## low-cristobalite SiO$_{2}$(101) carrying 4.9 single (Q³) SiOH groups per 100 Å², reaction O-InMe2* + O → O-InMe(CH2)* + OH (hydrogen abstraction by a radical; following O-H* + InMe3 → O-InMe2* + CH4; the grafted In is bonded to one O and one OH of the surface), computational cell spanning 1.63 nm^2
r2SCAN+rVV10 results
E$_{HOMO}$ (slab, vs. vacuum, before reaction): -6.59 eV
lowest unoccupied eigenvalue of the slab prior to the step (E$_{vac}$ = 0): -1.40 eV
change in the supercell dipole moment along the outward surface normal from the pre-reaction surface to the TS: 0.00 e Å